Computed values

MgZrZn2 (Fm-3m, no. 225); PET-MAD-S 1.6 (machine-learned potential); volume per atom 17.3 Å³ per atom
YZrGe (P4/nmm, no. 129), (100) slab, 4.1 Å thick film; r²SCAN+SOC; WF 3.14 eV
Hf2CoNi6, (001) film, about 12 Å thick (on the ordered crystal's own axes); WC; net magnetic moment μ 0.15 μB per atom
Li2O (Pnma), (001) surface, 8.7 Å film; HSE; ionization energy 4.68 eV
Be2H4BNO3F2 (R3, no. 146), neutral antisite boron on the beryllium sublattice (site 1 of 2), supercell size: 52 atoms, reference: pure elements; PET-OMAD-S+D3(BJ) (machine-learned potential); defect formation energy 1.64 eV
IrRhAl4 (C2/m, no. 12), (010) slab, 7.1 Å thick film; GGA-PBEsol; density of states N(E) averaged over approximately E_F ± 0.2 eV 0.392 states/eV per atom
A15 Cr3Rh; PBEsol+DMFT; largest local d moment surviving at long times in the paramagnet 0.548 μ_B; largest instantaneous d-shell moment m_inst 2.116 μ_B
LaPtAuAl2 (P4/nmm, no. 129), (100) slab, 8.7 Å thick film; MS-B86bl; WF 3.77 eV
V2TaNbO8 (Immm, no. 71); v2-sregTM; density of states N(E) averaged over approximately E_F ± 0.4 eV 0.409 states/eV per atom; spin polarization ratio near the Fermi energy 88.92 %; largest on-site spin moment 1.728 μ_B
Fe4Co6NiPd5 (P-1); MACE-MPA-0 (machine-learned potential); volume per atom 12.9 Å³ per atom
Co3IrAl2Ga2 (Pmmm, no. 47); GGA-PBEsol; net magnetic moment μ 0.02 μB per atom
In2Ga2AlN5 (Cm), Ge substituting for Al, 14.3% Ge; mBEEF; calculated largest spacing between adjacent energy levels near the Fermi level 1.040 eV; calculated energy gap between occupied and unoccupied states 0.000 eV
CdZn3S3Se (P3m1, no. 156), gallium substituting for cadmium (next to 4 S), 1 out of 8; HSE (remark: doubtful); total magnetic moment per cell 0.500 μ_B; largest on-site spin moment 0.178 μ_B
SnGe11 (Cm), Sb substituting for Sn, 1 in 4; GGA-PBEsol; substitution energy E_sub 0.49 eV
HfPt3Pd4 (Immm, no. 71); r²SCAN+D3(BJ); volume per atom 15.3 Å³ per atom
Rb5Cl4I (C2/m), (110) surface, 13.4 Å film; GGA-PBEsol; γ_surf 0.26 J m-2